Computed values

optB88-vdW//rev-vdW-DF2 run on reaction RuO(dmbd)* → Ru(dmbd)* + O* on Ru(10-11), dmbd: 2,3-dimethylbutadiene (remark: the same calculation in rev-vdW-DF2 missed its lab check; the barrier may be far too high, as the path may not begin at the reactant's lowest pose) finished: activation barrier from the adsorbed reactant = 0.26 eV
r2SCAN+rVV10//rev-vdW-DF2 run on the reaction CH2CCCHCHCH* → CH2CCCHCHC* + H* on Rh(211) (remark: the same calculation in rev-vdW-DF2 missed its lab check; the slab's lower magnetic state isn't used) finished: activation barrier from the adsorbed reactant = 0.52 eV
rev-vdW-DF2 run on the reaction Ni(iPr-dad)2* → Ni(CH3CH(CH2)NCHCHNCH(CH3)CH3)(iPr-dad)* + H* on Ni-terminated δ-Ni2Si(100) (axes b < a < c), iPr-dad: 1,4-diisopropyl-1,4-diazabutadiene (remark: this method missed its lab check; the barrier may be too low, as DFT didn't follow the whole path) finished: activation barrier from the adsorbed reactant = 0.95 eV, energy of the transition state relative to the gas-phase reactant = -1.22 eV
rev-vdW-DF2 run on the reaction CH2CHC(O)CHCHCCH* → CHCHC(O)CHCHCCH* + H* on Mo(110) (remark: this method missed its lab check) finished: activation barrier from the adsorbed reactant = 0.56 eV, energy of the transition state relative to the gas-phase reactant = -6.72 eV
RPBE//rev-vdW-DF2 run on the reaction PH* → H* + P* on Al/Ir-terminated IrAl(110) (remark: the saddle is mainly another motion than the bond's breaking) finished: activation barrier from the adsorbed reactant = 0.53 eV
RPBE//rev-vdW-DF2 run on breakdown of SiFCH3 already adsorbed on Co/Si-terminated CoSi(100) into CH3* and SiF* finished: activation barrier from the adsorbed reactant = 1.08 eV
RPBE//rev-vdW-DF2 run on elementary step Si2H6_ad → 2 SiH3_ad on Si-terminated NbSi2(10-12) (remark: it probably has a faster way to split; the saddle is mainly another motion than the bond's breaking) finished: activation barrier from the adsorbed reactant = 0.33 eV, energy of the transition state relative to the gas-phase reactant = 0.19 eV
rev-vdW-DF2 run on dissociation of adsorbed SiI2 into adsorbed SiI and an adsorbed I atom on Si-terminated PtSi(011) (axes b < a < c) (remark: this method missed its lab check) finished: activation barrier from the adsorbed reactant = 0.04 eV, energy of the transition state relative to the gas-phase reactant = -2.28 eV
RPBE//rev-vdW-DF2 run on BHOC(CF3)(CHC(CF3)(O))* → BOC(CF3)(CHC(CF3)(O))* + H* on Ir(211) finished: activation barrier from the adsorbed reactant = 0.33 eV
r2SCAN+rVV10//rev-vdW-DF2 run on SiCl2F(a) → SiCl2(a) + F(a) on the Si-terminated (112) face of the tetragonal polymorph of WSi2 (remark: the same calculation in rev-vdW-DF2 missed its lab check) finished: activation barrier from the adsorbed reactant = 0.96 eV
optB88-vdW//rev-vdW-DF2 run on the reaction SiH3Cl* → SiH3* + Cl* on Si/Ti-terminated C54-TiSi2(131) (axes a < b < c) (remark: the same calculation in rev-vdW-DF2 missed its lab check; it probably has a faster way to split) finished: activation barrier from the adsorbed reactant = 0.19 eV, energy of the transition state relative to the gas-phase reactant = -1.33 eV
RPBE//rev-vdW-DF2 run on the reaction CH3NCH2* → CH3NCH* + H* on Al/Sc-terminated Al3Sc(111) finished: activation barrier from the adsorbed reactant = 0.65 eV, energy of the transition state relative to the gas-phase reactant = -0.41 eV